DFT results

1. IrCo2Ga in F-43m, no. 216, (110) facet, 4.1 Å thin film: DFT (r2SCAN) (remark: doubtful) spin polarization P close to the Fermi level -29.70 %
2. Co3AuSn2 in P-3m1, (10-10) surface, 3.7 Å film: DFT (LDA) spin polarization P close to the Fermi level -60.51 %, maximum local spin moment 1.718 Bohr magnetons
3. Ca2CoNiN2 in Pmmm, neutral He interstitial, 24-atom cell: DFT (r2SCAN) spin polarization P close to the Fermi level -30.81 %, total magnetization of the cell 11.4 Bohr magnetons, maximum local spin moment 1.819 Bohr magnetons
4. ThCr2Si2-type ErFe2Ge2, (100) facet, 3.9 Å thin film: DFT (PBEsol) spin polarization P close to the Fermi level -66.97 %, maximum local spin moment 2.416 Bohr magnetons